Computed values

HSE06 predicts that the (001) face of CsAg3Se2 (cesium silver selenide) (C2/m) (Cs termination above Se, from the bulk band edges) has an electron affinity of 1.82 eV.